We ran DFT-PBEsol on HfMoNi in Imma and found that its average DOS within approximately ±0.2 eV of the Fermi level is 1.101 states/eV per atom.
When CdSnP2 in P3m1 (+1.5% uniaxial strain along [11-20]) is calculated with revTPSS, the average DOS within approximately ±0.2 eV of the Fermi level is 0.139 states/eV per atom.
When α-Cr is calculated with DFT-PBE, the average DOS within approximately ±0.2 eV of the Fermi level is 0.692 states/eV per atom, the average vF is 5.248 10⁵ m/s, the isotropic shear modulus μ (Hill approximation) is 127.0 GPa, the Young's modulus E in the Hill approximation is 328.6 GPa, the elastic stiffness c11 is 497.7 GPa and the elastic stiffness c12 is 150.1 GPa. Experimentally, Cr (Im-3m) has a shear modulus of 115.3 GPa (bcc), a Young's modulus of 279 GPa (293 K), a C11 of 339.8 GPa (bcc, 298 K) and a C12 of 66 GPa (single crystal).
We ran AM05+U on ErGa3 in Pm-3m (at 10 gigapascals) and found that its average DOS within approximately ±0.2 eV of the Fermi level is 0.385 states/eV per atom, its average vF is 7.205 10⁵ m/s, its degree of spin polarisation around EF is -10.00 % and its maximum spin magnetic moment on a single atom is 2.973 μ_B.
We ran DFT-PBEsol on AuCu3Sn4 in P2/m (uniaxial strain ε = +3% along [100]) (remark: doubtful: the k-mesh, or the interpolation on it, may be too coarse) and found that its average DOS within approximately ±0.2 eV of the Fermi level is 0.335 states/eV per atom.
When WHfS2Te2 in P-6m2 (-2% equibiaxial strain in (0001)) is calculated with vdW-DF-C09, the average DOS within approximately ±0.2 eV of the Fermi level is 0.514 states/eV per atom.
We ran SCAN on Ti3Co3Ge2Si in P-62m (remark: doubtful: the average over energy may be far from the value at the Fermi level itself, and can even change the other way) and found that its average DOS within approximately ±0.2 eV of the Fermi level is 0.622 states/eV per atom.
We ran DFT-PBEsol on InSn3 in Fm-3m and found that its average DOS within approximately ±0.2 eV of the Fermi level is 0.582 states/eV per atom and its average vF is 10.70 10⁵ m/s.
We ran DFT-PBE on Mo3TiN4 in R-3m and found that its average DOS within approximately ±0.2 eV of the Fermi level is 0.551 states/eV per atom.
We ran DFT-PBEsol on TaNbVN3 in P3m1 (+3% uniaxial strain along [0001]) (remark: doubtful) and found that its average DOS within approximately ±0.2 eV of the Fermi level is 0.088 states/eV per atom.
We ran DFT-PBEsol on Sn3Ge6Si in R3m (-1% equibiaxial strain in (0001)) and found that its average DOS within approximately ±0.2 eV of the Fermi level is 0.055 states/eV per atom, its strain energy is 2.454 meV/atom and its average in-plane normal stress (+ tensile, − compressive) is -1.395 GPa.
When BaSrZrNbO6 in F-43m is calculated with AM05, the average DOS within approximately ±0.2 eV of the Fermi level is 0.202 states/eV per atom.
When Ag3Sn in Pm-3m (on the lattice of Pt3Sn) is calculated with MS2, the average DOS within approximately ±0.2 eV of the Fermi level is 0.264 states/eV per atom and the average vF is 12.32 10⁵ m/s.
When Hf2ZrCN in R3m (-1% equibiaxial strain in (0001)) is calculated with DFT-r2SCAN, the average DOS within approximately ±0.2 eV of the Fermi level is 0.676 states/eV per atom, the strain energy is 3.972 meV/atom and the average in-plane normal stress (+ tensile, − compressive) is -4.201 GPa.
We ran DFT-r2SCAN on Au2InSb in P4/mmm (remark: doubtful) and found that its average DOS within approximately ±0.2 eV of the Fermi level is 0.361 states/eV per atom.
When EuTa2O6 in P4/mmm (-2.4% equibiaxial strain in (001), other strain components zero) is calculated with DFT-PBE, the average DOS within approximately ±0.2 eV of the Fermi level is 0.412 states/eV per atom, the degree of spin polarisation around EF is 81.87 %, the maximum spin magnetic moment on a single atom is 6.478 μ_B, the strain energy is 26.34 meV/atom and the average in-plane normal stress (+ tensile, − compressive) is -12.80 GPa.